Calculated properties

Task: estimate the HISS result for substitutional W on an Zn site with added H near the amorphous HfO2/amorphous InGaZn4O7 interface (depth in a-HfO2 = 0.3 Å, relative to interface 1) (remark: one site in one model; the glass itself may hold the carrier; the passivant doesn't stay bonded at the defect; includes a wider rearrangement of the stack; the same calculation in HSE06 missed its lab check).
Answer: ε(+5/+4) − E_VBM, a-InGaZn4O7 3.14 eV